Compound  System  Functional  Remark  Result
the reaction Al(CH3)ClF* → AlClF* + CH3* on Al-terminated Al3Ti(110)  -  rev-vdW-DF2  this method missed its lab check; the top lies below the separated reactants or products  E$_{a}$ from the adsorbed reactant 0.40 eV; TS energy vs. gas-phase reactant -1.41 eV
Cl-adsorbed Ag(111) (θ = 20.8 Cl/nm², initially adsorbate-free surface)  reaction HCl(g) → Cl(surface) + 1/2 H2(g), 0.86 nm² surface cell  rev-vdW-DF2//r2SCAN+rVV10  r2SCAN+rVV10 missed its lab check; a rebuilt layer, which a real surface needn't reach  average ΔE of reaction over the coverage range from zero to the present coverage -0.27 eV
Ti-terminated rock-salt TiN(111) / CsCl-type RuAl(110) junction  from bottom to top, interface supercell of 10:6 surface cells, strain no more than 1.2%, close-packed rows 19° off those of the crystal before  PBEsol  the same calculation in r2SCAN missed its lab check; an idealized interface  work of adhesion between TiN (bottom) and RuAl (top) 4.87 J/m2
SiH3N(C(CH3)(NCH3))(CH3) adsorbed on Si-terminated IrSi(011) (axes b < a < c)  -  detailed balance with unit sticking on rev-vdW-DF2  this method missed its lab check on binding energies; some starts fell apart, so it may be short-lived  log10 of the desorption rate constant in s⁻¹ at 200 °C 0.9; log10 of the desorption rate constant in s⁻¹ at 300 °C 4.0; log10 of the desorption rate constant in s⁻¹ at 400 °C 6.1
single F-for-O substitution in an amorphous oxide with cation composition In:Ga:Zn = 3:2:1  O site, original bond lengths Ga–O 1.89 Å, Zn–O 1.94 Å, In–O 2.18 and 2.49 Å  r2SCAN  a learned potential made the glass; not checked against measurements; one site in one model; in a larger cell the conduction band may take its electrons  E$_{CBM}$ - E(+1/-1) -1.61 eV
pristine W(110)  reaction HfCl4 → HfCl3* + Cl* at a full inhibitor layer of acetic acid (bound by AcOH → C2H3O2* + ½ H2; 7.4 per nm²), less one molecule per cell,, 1.48 nm² supercell  r2SCAN+rVV10  the inhibitors move aside, over an unknown barrier  transition-state Bader charge of the reacting W atom 0.46 e; transition-state Bader charge of the reacting Hf atom 2.52 e; transition-state Bader charge of the reacting Cl atom -0.61 e
gas-phase dissociation ZnMeI⁺ → ZnMe⁺ + I  -  ωB97M-V//ωB97X-D3(BJ)  not checked against measurements  energy of dissociation at 0 K 1.41 eV
fluorinated bixbyite In$_{2}$O$_{3}$(111) (3.4 bridging F/nm²) after adsorption of 1.1 HF/nm²  removal of one surface atom as H2O(g), 1.78 nm² surface cell  r2SCAN+rVV10  not checked against measurements; a rebuilt layer, which a real surface needn't reach; an upper bound  E$_{removal}$ (easiest site found, any ligands from the surface) 1.44 eV